Calculated properties

HSE06 on r²SCAN geometries predicts that an In atom (bonded to 6 O at 2.14 to 2.32 Å) in amorphous In2O3 (defect-free, quenched sample 5) (remark: such values missed their lab check, which had only other elements; a learned potential made the glass) has a ¹¹⁵In nuclear quadrupole coupling constant (C_Q) of 78 MHz.
LAK on r²SCAN geometries gives an In atom (bonded to 5 O and 1 H; to 6 O without the defect; 1.87 Å from the defect) at an O vacancy with one H 4.0 Å away (charge -1; as H on metal; the missing O was bonded to 2 In and 2 Zn; the metals nearest to the vacant site are In at 1.3 Å, In at 1.7 Å, In at 2.8 Å, Zn at 3.8 Å and Ga at 3.8 Å) in amorphous In-Ga-Zn oxide (In:Ga:Zn = 3:1:2) (remark: such values missed their lab check, which had only other elements; a learned potential made the glass; metals trap two of the electrons, and in HSE06 such forms are almost never as stable as charge +1) a ¹¹⁵In nuclear quadrupole coupling constant (C_Q) of 111 MHz.